Calculated properties

r2SCAN+rVV10//rev-vdW-DF2 predicts that Mo(cyclo[CCHCHCHCHCH]) adsorbed on Mo(321) precovered with 7.2 C per nm² (slab area 1.11 × 10⁻¹⁴ cm² per cell) (remark: the same calculation in rev-vdW-DF2 missed its lab check on clean surfaces; the surface itself rearranges; the layer rearranges into a higher form than its reference, and a lower one may exist) has an E_f [reference phases: Mo(s), CH₄(g), H₂(g)] of 5.19 eV and a ΔE_ads relative to the clean surface (positive = weaker adsorption) of -0.13 eV.

RPBE//rev-vdW-DF2 gives CHCHCHCHCH on Si-terminated MnP-type RhSi(011), axes b < a < c (remark: the same calculation in rev-vdW-DF2 missed its lab check) an energy of formation from CH₄(g) and H₂(g) of 7.24 eV.

rev-vdW-DF2 gives CH₂C(O)O adsorbed on the Co (0001) facet (remark: this method missed its lab check) a ΔE_form with CH₄, H₂O and H₂ gases as the energy reference of 2.35 eV.

r2SCAN+rVV10//rev-vdW-DF2 gives CH3CCHC(CH2)O adsorbed on Co/Si-terminated CoSi(100) precovered with 15.4 Si per nm² (1.17 nm² cell) (remark: the same calculation in rev-vdW-DF2 missed its lab check on clean surfaces; the surface itself rearranges; the slab's lower magnetic state isn't used) a ΔE_form with CH₄, H₂O and H₂ gases as the energy reference of 4.81 eV and a ΔE_ads relative to the clean surface (positive = weaker adsorption) of -0.20 eV.